Simulation summary

Compound  Case  Theory  Ionization potential [eV]
(110) diamond cubic elemental silicon surface  9.6 Å slab, dangling bonds saturated with H  revTPSS  4.78